First-principles data

Compound & Symmetry & System & Method & Remark & Result \\
\hline
Mg2ZnO3 & P-3m1 & Bi substitutional on Zn (Bi_Zn), 1/4 substitution & r2SCAN & - & length of lattice vector a 3.049 angstrom; cell length c 7.648 angstrom; avg. dopant–NN distance (6 neighbors) 2.348 angstrom; relative change in volume per atom 9.005 % \\
CsUHfTe5 & Pmma & - & LDA & - & density of states within about 0.4 eV of the Fermi energy 1.008 states/eV per atom; electron spin polarization in an energy window around EF 73.13 %; highest spin moment of any atom 1.787 μB \\
Zr4N & - & (110) slab, ≈11-Å-thick layer & HSEsol & doubtful: this k-mesh is coarse for a metal & E_vac − EF 3.05 eV \\
IrCo6Pt & Pmmm & neutral Co on the Ir site (Co_Ir), 32-atom supercell, referenced to the pure elements & PET-OMat-S (machine-learned potential) & - & formation energy -0.17 eV \\
Y2RhGa3 & - & (10-10) film, about 14 Å thick (on the ordered crystal's own axes), with Al for the outermost Ga & r2SCAN & - & density of states within about 0.2 eV of the Fermi energy 0.423 states/eV per atom \\
TiRhCuSn(110) surface & F-43m & 6.6 Å slab & optB88-vdW & doubtful: it includes the strain energy of another functional's geometry & surface formation energy 1.28 J/m2 \\
Ag2HgGeS4 & I-4 & - & GW (G₀W₀@r²SCAN) & - & computed VBM–CBM gap 1.40 eV \\
Co3NiAs3S5 & R3 & neutral S vacancy (V_S) (site 2 of 3), supercell of 24 atoms & r²SCAN+rVV10 & - & density of states within about 0.4 eV of the Fermi energy 0.423 states/eV per atom \\
AuHS & Aem2 & - & PET-OMAD-S (machine-learned potential) & doubtful: it includes the strain energy of another functional's geometry & formation energy per atom -0.11 eV/atom \\
CsZnInCl6 & P312 & - & r²SCAN+SOC & - & computed VBM–CBM gap 4.36 eV \\
Ni2VP3 & Pmc21 & - & PBEsol & - & volume per atom 11.9 Å^3/atom \\
Hf3NiGe2(100) surface & Pnma & 5.3 Å slab & HSE06 & doubtful & computed VBM–CBM gap 0.28 eV \\
ZrTa2NbN4 & P-6m2 & neutral N vacancy (V_N) (next to 3 Nb and 3 Ta), 32-atom supercell, referenced to the pure elements & HSE06 & doubtful: it includes the strain energy of another functional's geometry & formation energy 3.27 eV \\
Ti3MoGa2 & P4/mmm & - & HSEsol & - & density of states within about 0.4 eV of the Fermi energy 0.412 states/eV per atom \\
Ti3Ni2Si3 & Cmcm & neutral Ni vacancy, 48-atom cell & vdW-DF2 & - & density of states within about 0.4 eV of the Fermi energy 0.690 states/eV per atom \\
Au6CuInSn8 & P-3m1 & neutral Au interstitial (Au_i), 48-atom supercell, referenced to the pure elements & optB88-vdW & doubtful: it includes the strain energy of another functional's geometry & formation energy -0.42 eV \\
ZnSb2Te & R3m & Se substitutional on Te (Se_Te), 1/7 substitution & BEEF-vdW & - & energy of substitution -0.41 eV \\
V2CdBr6 & - & freestanding sheet & r2SCAN & - & length of lattice vector a 3.876 angstrom; length of lattice vector b 20.25 angstrom; thickness t measured between outermost atomic centres 3.086 angstrom \\
HfRhPdSn & F-43m & neutral Rh vacancy (V_Rh), supercell of 32 atoms & HSE06 & - & density of states within about 0.4 eV of the Fermi energy 0.416 states/eV per atom \\
Ti6In2N & P4/mmm & Ga substitutional on In (Ga_In), 1/8 substitution & r2SCAN & - & density of states within about 0.4 eV of the Fermi energy 1.039 states/eV per atom \\
TaMoSi(100) surface & Pnma & 13.6 Å slab & BEEF-vdW & doubtful: it includes the strain energy of another functional's geometry & surface formation energy 3.16 J/m2 \\
LaPdNiSb2 & P4/nmm & neutral Pd vacancy, 30-atom cell, from the pure elements & PBEsol & - & formation energy 1.18 eV \\
antarcticite (CaH12O6Cl2) & - & N substitutional on O (N_O) (3-fold site), 1/12 substitution & PBEsol & doubtful: the result may have an error that comes from the set-up or the analysis & highest spin moment of any atom 0.310 μB \\
Y3Au2Zn(110) surface & P4/mmm & 5.0 Å slab & r2SCAN & - & computed VBM–CBM gap 0.00 eV \\
TaVO5 & Pnma & - & HSE06 & - & computed width of the largest electronic gap close to EF 3.644 eV; computed HOMO-LUMO gap 3.644 eV \\
MoRh2Zn & P4/mmm & - & PBEsol+DMFT & - & maximum dynamically screened moment of a d shell in the paramagnetic state 0.063 μB; max. d-shell μ_inst 1.783 μB; m*/m_band 1.130 \\
Ca2PtAu(110) surface & P4/mmm & 9.9 Å slab & optB88-vdW & doubtful & density of states within about 0.2 eV of the Fermi energy 0.478 states/eV per atom \\
anti-CdI2-type dititanium oxide & - & - & LDA & - & density of states within about 0.4 eV of the Fermi energy 0.432 states/eV per atom \\
CaRu2P2 & I4/mmm & K substitutional on Ca (K_Ca), 1/5 substitution & PET-OMat-S (machine-learned potential) & - & energy of substitution 1.98 eV \\
Rb2NiBr4Cl2 & I4/mmm & Co substitutional on Ni (Co_Ni), 1/4 substitution & r2SCAN & - & energy of substitution 0.00 eV \\
Fe6Co4PtNi & P4mm & Ir substitutional on Co (Ir_Co) (site 1 of 4), doped with 25% iridium & r2SCAN & - & length of lattice vector a 2.830 angstrom; cell length c 18.38 angstrom; avg. dopant–NN distance (8 neighbors) 2.586 angstrom; relative change in volume per atom 3.340 % \\
Zr2Si2TeSe & P4mm & - & r2SCAN & - & length of lattice vector a 3.627 angstrom; cell length c 9.627 angstrom; mass per unit volume 5.837 g/cm^3; average nearest-neighbor distance ⟨dNN⟩ 2.734 angstrom; mean Se–neighbor distance (4 nearest neighbors) 2.774 angstrom \\